Calculations on a neutral Al vacancy (site 1 of 2) in Ga4Al3As7 in C2 (28-atom cell) with LDA (remark: doubtful: the moment doesn't fit the electron count, so bands are partly filled on this k-mesh) yield a total spin magnetic moment of the cell of 0.513 μ_B and a highest spin magnetic moment among all atomic sites of 0.110 μ_B.
Calculations on a neutral V$_{Sb}$ center in rhombohedral Cs3 Cu1 Rb2 Sb2 in No. 166 (32-site supercell) with PBEsol+D3 (remark: doubtful) yield a total spin magnetic moment of the cell of 0.245 μ_B and a highest spin magnetic moment among all atomic sites of 0.025 μ_B.
With r2SCAN, we obtain for Gd substituting for Ag in Ag2ZnSnS4 in I-42m (1 in 8) (remark: doubtful) a total spin magnetic moment of the cell of 6.839 μ_B and a highest spin magnetic moment among all atomic sites of 6.997 μ_B.
With r²SCAN+D3(BJ), we obtain for a Ru$_{Cu}$ center in stannite-type Cu$_{2}$CdSnSe$_{4}$ (on 1 of 8 sublattice sites) a total spin magnetic moment of the cell of 2.926 μ_B and a highest spin magnetic moment among all atomic sites of 1.655 μ_B.
With r2SCAN, we obtain for a neutral V$_{Ga}$ center (site 3 of 3) in monoclinic Ga5 In3 N8 in No. 8 (32-site supercell) a total spin magnetic moment of the cell of 3 μ_B and a highest spin magnetic moment among all atomic sites of 0.651 μ_B.
Calculations on a Na$_{Ca}$ center in titanite-type CaGe$_{2}$O$_{5}$ in No. 15 (on 1 of 4 sublattice sites) with PBEsol yield a total spin magnetic moment of the cell of 1 μ_B and a highest spin magnetic moment among all atomic sites of 0.228 μ_B.
With r2SCAN, we obtain for a neutral V$_{Al}$ center (site 1 of 4) in monoclinic Al4 As3 Ga2 P3 in No. 6 (24-site supercell) (remark: doubtful: the moment doesn't fit the electron count, so bands are partly filled on this k-mesh) a total spin magnetic moment of the cell of 1.293 μ_B and a highest spin magnetic moment among all atomic sites of 0.234 μ_B.
Calculations on a Ni$_{In}$ center in InVO$_{4}$-V (on 1 of 4 sublattice sites) with r²SCAN+rVV10 yield a total spin magnetic moment of the cell of 3 μ_B and a highest spin magnetic moment among all atomic sites of 1.909 μ_B.
With r2SCAN, we obtain for an Al$_{Ge}$ center in trigonal Ga3 Ge2 O14 Sr3 Ta1 in No. 150 (on 1 of 4 sublattice sites) a total spin magnetic moment of the cell of 1 μ_B and a highest spin magnetic moment among all atomic sites of 0.425 μ_B.
Calculations on an Ag$_{Pb}$ center in orthorhombic I4 Na2 Pb1 in No. 65 (on 1 of 4 sublattice sites) with PBEsol yield a total spin magnetic moment of the cell of 1 μ_B and a highest spin magnetic moment among all atomic sites of 0.198 μ_B.
With PBEsol, we obtain for an Au$_{Pd}$ center in monoclinic Cs2 Pd1 Sb2 in No. 15 (on 1 of 6 sublattice sites) (remark: doubtful) a total spin magnetic moment of the cell of 0.236 μ_B and a highest spin magnetic moment among all atomic sites of 0.015 μ_B.
Calculations on a Cl$_{S}$ center (site 1 of 6) in monoclinic Na1 Nb1 S6 in No. 9 (on 1 of 24 sublattice sites) with PBEsol yield a total spin magnetic moment of the cell of 1 μ_B and a highest spin magnetic moment among all atomic sites of 0.339 μ_B.
Calculations on a neutral V$_{Pb}$ center in monoclinic Cd1 K2 O4 Pb1 in No. 10 (32-site supercell) with r²SCAN+rVV10 yield a total spin magnetic moment of the cell of 4 μ_B and a highest spin magnetic moment among all atomic sites of 0.672 μ_B.
With LDA, we obtain for a neutral Ga$_{Cr}$ center in rhombohedral Cr3 Ga1 Se8 Zn2 in No. 166 (28-site supercell) (remark: not the ground state) a total spin magnetic moment of the cell of 15 μ_B and a highest spin magnetic moment among all atomic sites of 3.289 μ_B.
With SOGGA11, we obtain for a neutral Co vacancy (7-fold site) in V4Co5Sb5 in I-4 (28-atom cell) a total spin magnetic moment of the cell of 0.957 μ_B and a highest spin magnetic moment among all atomic sites of 0.363 μ_B.
With r²SCAN+rVV10, we obtain for a neutral V$_{Ta}$ center (14-fold site) in tetragonal Fe1 Nb4 Ta3 in No. 123 (32-site supercell) (remark: doubtful) a total spin magnetic moment of the cell of 3.531 μ_B.
Calculations on a Gd$_{Ba}$ center in cubic BaSnO$_{3}$ (x_Gd = 25%) with PBEsol (remark: doubtful) yield a total spin magnetic moment of the cell of 6.844 μ_B and a highest spin magnetic moment among all atomic sites of 6.860 μ_B.
Calculations on Pb substituting for Li (6-fold site) in Cs2Li3At5 in C2/m (1 in 9) with r2SCAN yield a total spin magnetic moment of the cell of 1 μ_B and a highest spin magnetic moment among all atomic sites of 0.486 μ_B.
Calculations on a Ru$_{Ga}$ center (site 2 of 2) in γ-GaSe in No. 160 (on 1 of 14 sublattice sites) with LDA yield a total spin magnetic moment of the cell of 1 μ_B and a highest spin magnetic moment among all atomic sites of 0.501 μ_B.
With PBEsol, we obtain for Bi substituting for Cd in Cu2CdSiS4 in Pmn21 (1 in 4) a total spin magnetic moment of the cell of 1 μ_B and a highest spin magnetic moment among all atomic sites of 0.267 μ_B.
With r²SCAN+D3(BJ), we obtain for Ge substituting for In (site 1 of 3) in In2S3 in I41/amd (1 in 16) (remark: doubtful) a total spin magnetic moment of the cell of 0.017 μ_B and a highest spin magnetic moment among all atomic sites of 0.004 μ_B.
Calculations on a neutral Sr$_{i}$ center in rhombohedral Ba2 O8 Sr1 V2 in No. 166 (26-site supercell) with TPSS yield a total spin magnetic moment of the cell of 2 μ_B and a highest spin magnetic moment among all atomic sites of 0.826 μ_B.
With PBEsol+U, we obtain for Fe substituting for Ni in NiSnO3 in R3c (1 in 8) (remark: doubtful: the moment doesn't fit the electron count, so bands are partly filled on this k-mesh) a total spin magnetic moment of the cell of 2.518 μ_B and a highest spin magnetic moment among all atomic sites of 3.979 μ_B.
Calculations on Fe substituting for Co in LaCoN3 in C2/m (8.33% Fe) with r2SCAN (remark: doubtful) yield a total spin magnetic moment of the cell of 1 μ_B and a highest spin magnetic moment among all atomic sites of 1.682 μ_B.